at 0 K, r2SCAN gives KLaGeS4 (space group #4) a largest clamped Pockels coefficient r of 2.27 pm/V, a clamped n³r in the best direction of 22.8 pm/V and a largest clamped n³r over the permittivity along the field of 1.78 pm/V.
at 0 K, r2SCAN+rVV10 gives PbHfO3 (space group #161) a largest clamped Pockels coefficient r of 13.64 pm/V, a largest clamped n³r of 174.3 pm/V and a clamped n³r over the permittivity along the field in the best direction of 3.28 pm/V.
at 0 K, r2SCAN gives CsPbClF2 (space group P4mm) a largest clamped Pockels coefficient r of 27.50 pm/V, a clamped n³r in the best direction of 171.1 pm/V and a largest clamped n³r over the permittivity along the field of 6.84 pm/V.
at 0 K, r2SCAN predicts that BaZr2SnO6 (space group R3m) has a largest clamped Pockels coefficient r of 7.64 pm/V, a clamped n³r in the best direction of 76.8 pm/V and a largest clamped n³r over the permittivity along the field of 3.51 pm/V.
at 0 K, r2SCAN gives Ba2ZrSi2O8 (space group #100) a largest clamped Pockels coefficient r of 9.00 pm/V, a clamped n³r in the best direction of 49.2 pm/V and a largest clamped n³r over the permittivity along the field of 2.25 pm/V.
at 0 K, r2SCAN predicts that CsCd(NO2)3 (space group #146) has a largest clamped Pockels coefficient r of 2.88 pm/V, a largest clamped n³r of 13.9 pm/V and a clamped n³r over the permittivity along the field in the best direction of 2.48 pm/V.
at 0 K, r2SCAN predicts that RbBaLaTi3O9 (space group Cm) has a largest clamped Pockels coefficient r of 43.02 pm/V, a largest clamped n³r over the permittivity along the field of 8.14 pm/V and a clamped n³r in the best direction of 534.1 pm/V.
at 0 K, r2SCAN predicts that KGe3NbO9 (space group #188) has a largest clamped Pockels coefficient r of 0.73 pm/V, a clamped n³r in the best direction of 3.8 pm/V and a largest clamped n³r over the permittivity along the field of 0.40 pm/V.